We ran DFT (r2SCAN) on Au<sub>2</sub>Ni<sub>3</sub>Zn<sub>4</sub> [C2/m, monoclinic] and found that its C11 is 215 GPa, its C12 is 144 GPa, its C13 is 116 GPa, its C22 is 200 GPa, its C23 is 138 GPa and its C33 is 218 GPa.
We ran DFT (r2SCAN) on CaRuF6 [R-3] and found that its C15 is -6.3 GPa.
We ran DFT (r2SCAN) on C<sub>12</sub>Rh<sub>5</sub>Tb<sub>8</sub> [C2/m, monoclinic] and found that its C46 is 9.3 GPa.
When RuSi<sub>2</sub>TiY [I-4m2, tetragonal] is calculated with DFT (r2SCAN), the C11 is 198 GPa, the C12 is 131 GPa, the C13 is 95.5 GPa, the C33 is 267 GPa, the C44 is 70.3 GPa and the C66 is 60.7 GPa.
We ran DFT (r2SCAN) on Cu2V2O7 [Fdd2] and found that its C11 is 68.5 GPa, its C12 is 65.4 GPa, its C13 is 79.6 GPa, its C22 is 111 GPa, its C23 is 82.0 GPa and its C33 is 223 GPa.
When In<sub>2</sub>NiTe<sub>4</sub> [P1, triclinic] is calculated with r2SCAN+rVV10, the C44 is 21.3 GPa, the C55 is 18.0 GPa, the C66 is 21.1 GPa, the C14 is 0.0 GPa, the C15 is 2.7 GPa and the C16 is -0.9 GPa.
When SrMo2O5(SeO3)2 [P-1] is calculated with r2SCAN+rVV10, the C45 is 5.2 GPa, the C46 is -2.3 GPa and the C56 is 1.5 GPa.
We ran r2SCAN+U on CaY3Ti4O12 [P1] and found that its C24 is 9.7 GPa, its C25 is -3.9 GPa, its C26 is 4.6 GPa, its C34 is 7.9 GPa, its C35 is 7.8 GPa and its C36 is -4.5 GPa.
We ran DFT (r2SCAN) on Ti4ZnSnN2 [P-6m2] and found that its C11 is 278 GPa, its C12 is 84.4 GPa, its C13 is 97.1 GPa, its C33 is 263 GPa and its C44 is 99.6 GPa.
We ran DFT (r2SCAN) on AgBaO<sub>6</sub>Se<sub>2</sub> [C2/c, monoclinic] and found that its C46 is 8.9 GPa.
We ran DFT (r2SCAN) on Au<sub>2</sub>IrSn<sub>4</sub> [C2/m, monoclinic] and found that its C46 is 24.7 GPa.
When O<sub>5</sub>RhScSr<sub>2</sub> [Cmc2<sub>1</sub>, orthorhombic] is calculated with DFT (r2SCAN), the C44 is 52.9 GPa, the C55 is 19.7 GPa and the C66 is 52.2 GPa.
When Ba<sub>2</sub>Ga<sub>3</sub>MgPt<sub>4</sub> [P-4m2, tetragonal] is calculated with DFT (r2SCAN), the C11 is 122 GPa, the C12 is 51.6 GPa, the C13 is 78.6 GPa, the C33 is 112 GPa, the C44 is 32.4 GPa and the C66 is 3.4 GPa.
When AgAlO<sub>8</sub>S<sub>2</sub> [C2/m, monoclinic] is calculated with DFT (r2SCAN), the C11 is 121 GPa, the C12 is 62.1 GPa, the C13 is 29.8 GPa, the C22 is 218 GPa, the C23 is 40.4 GPa and the C33 is 71.0 GPa.
When Ti5Al2C3 [R-3m] is calculated with DFT (r2SCAN), the C11 is 356 GPa, the C12 is 73.2 GPa, the C13 is 67.0 GPa, the C33 is 307 GPa, the C44 is 124 GPa and the C14 is 0.1 GPa.
We ran r2SCAN+rVV10 on Cl<sub>3</sub>RbSr [Pnma, orthorhombic] and found that its C11 is 42.8 GPa, its C12 is 14.3 GPa, its C13 is 21.5 GPa, its C22 is 38.8 GPa, its C23 is 15.3 GPa and its C33 is 25.2 GPa.